DFT results

| Crystal | Symmetry | Method | Shear modulus [GPa] | Young's modulus [GPa] | Poisson ratio | Density [g/cm³] | Hydrostatic bulk modulus [GPa] | Universal anisotropy index |
|---|---|---|---|---|---|---|---|---|
| CsLuS$_{2}$ | R$\bar{3}$m, No. 166 | r²SCAN+rVV10 | 31.4 | 78.0 | 0.24 | 5.66 | 49.9 | 0.61 |
| La$_{2}$Pd$_{4}$GaSi$_{3}$ | P$\bar{4}$m2, No. 115 | r2SCAN | 43.2 | 116 | 0.34 | 7.64 | 125 | 0.93 |
| P$_{2}$Te$_{3}$O$_{11}$ | P2$_{1}$/c, No. 14 | r2SCAN | 26.8 | 64.9 | 0.21 | 4.56 | 37.1 | 2.2 |
| Sr$_{2}$Ir$_{2}$Zn$_{3}$Ga | Cm, No. 8 | r2SCAN | 25.4 | 66.2 | 0.31 | 8.06 | 55.2 | 0.73 |